Task: estimate the PBEsol result for Ac2NiPd (Amm2).
Answer: logarithmic mean energy of the phonons that couple 7.7 meV, London penetration depth without defects 49 nm, coherence length without defects 3371 nm and product of λ and the phonons' mean square energy 33 meV²

Q: What does HSE06 give for KVW3O12 (R3)?
A: The calculated least direct gap is 4.29 eV.

Q: What does r2SCAN give for La<sub>2</sub>ZnO<sub>4</sub> (Cmce)?
A: The net magnetic moment is 0.00 μB per atom.

Task: estimate the r2SCAN result for KCuCdS<sub>2</sub> (I-4m2).
Answer: formation energy -0.79 eV per atom

Q: What does r²SCAN+rVV10, averaged at 300 K give for ZnIn2S4 (P3m1)?
A: The mean hole mass is 0.81 mₑ.

Q: What does r2SCAN give for SrNiH<sub>3</sub> (Pm-3m)?
A: The density is 5.08 g/cm³, the energy above competing phases is 27 meV/atom, the cohesive energy is 3.15 eV/atom and the states at Fermi level is 0.18 per eV per atom.

Task: estimate the r2SCAN result for La<sub>3</sub>Al<sub>2</sub>Si<sub>2</sub> (Immm).
Answer: density 4.84 g/cm³, energy above competing phases -14 meV/atom, cohesive energy 4.76 eV/atom and states at Fermi level 0.42 per eV per atom

Task: estimate the r2SCAN result for Y<sub>2</sub>FeN<sub>3</sub> (Immm).
Answer: density-of-states mass of the electrons 1.10 mₑ, electron mass in the lightest direction 0.24 mₑ, electron mass in the heaviest direction 0.83 mₑ, electrons' distance to the next band at their edge 0.80 eV, density-of-states mass of the holes 1.29 mₑ and hole mass in the lightest direction 0.83 mₑ

Task: estimate the a learned potential, harmonic, on a structure that the potential relaxed and DFT didn't result for BaGaH<sub>5</sub> (F-43m).
Answer: lowest optical phonon at Γ (negative if imaginary) by a learned potential 125 cm⁻¹, highest phonon at Γ without the LO shift by a learned potential 1884 cm⁻¹, lowest phonon among the waves that double the cell (negative if imaginary) by a learned potential 49 cm⁻¹, most imaginary phonon (negative, or 0 if there is none) by a learned potential 0 cm⁻¹, top of the phonon spectrum by a learned potential 1884 cm⁻¹ and mean phonon frequency by a learned potential 737 cm⁻¹

Q: What does DD-r²SCANH with spin-orbit coupling give for NaTl2GaF6 (Fm-3m)?
A: The calculated band gap is 7.03 eV.

Q: What does r2SCAN give for orthorhombic molybdenum monoboride?
A: The density is 8.61 g/cm³, the energy above competing phases is 12 meV/atom, the cohesive energy is 6.42 eV/atom and the states at Fermi level is 0.43 per eV per atom.
Experimentally, it has a density of 8.4 g/cm³ (β).

Task: estimate the r²SCAN with independent particles and HSE06's gap, at 589 nm result for In<sub>2</sub>(BF<sub>4</sub>)F (P-1).
Answer: birefringence at 589 nm, if that lies below the direct gap 0.133 and refractive index at 589 nm, if that lies below the direct gap 1.96

Q: What does r2SCAN give for CsZnScS<sub>3</sub> (Cmcm)?
A: The electronic permittivity is 4.99.

Q: What does PBEsol give for Li2B4O7 (I41cd)?
A: The density is 2.37 g/cm³.
In experiments on Li2B4O7 (I41cd), the density is 2.44 g/cm³ (single crystal).

Q: What does r2SCAN give for SrSnN<sub>2</sub> (R-3m)?
A: The mean electron effective mass is 0.18 electron masses.

Q: What does r2SCAN give for RhPdBe<sub>2</sub> (Cmcm)?
A: The volume is 10.8 Å³ per atom.

Q: What does r2SCAN give for CaEr<sub>4</sub>Sn<sub>4</sub>Te<sub>11</sub> (C2/m)?
A: The formation energy is -1.09 eV per atom.

Task: estimate the time-dependent LDA result for spinel GeSi<sub>2</sub>N<sub>4</sub>.
Answer: main peak of electron energy loss by TDDFT 24.9 eV

Task: estimate the HSE06 result for TlPaO<sub>4</sub> (P4/nbm).
Answer: calculated least direct gap 3.34 eV

Q: What does PBEsol give for Nb<sub>3</sub>Re (Fm-3m)?
A: The calculated band gap is 0.00 eV.

Q: What does r2SCAN give for YPd<sub>2</sub>Be<sub>2</sub> (I4/mmm)?
A: The resistivity at 300 K of a square wire 8 nm wide in r2SCAN is 23.3 μΩ cm.

Task: estimate the r²SCAN+rVV10 result for Na2MgHgP (P4/nmm).
Answer: width of the clear window above the lowest plasmon 0.03 eV, width of the hyperbolic range of photon energy 1.19 eV, chroma C* 16, lightness L* 69, redness a* -16 and yellowness b* 0.00

Q: What does r²SCAN+rVV10 give for K<sub>4</sub>CdAs<sub>2</sub> (R-3m)?
A: The formation energy is -0.53 eV per atom.

Q: What does r2SCAN give for La2MgGeO6 (Fm-3m)?
A: The formation energy is -3.09 eV per atom.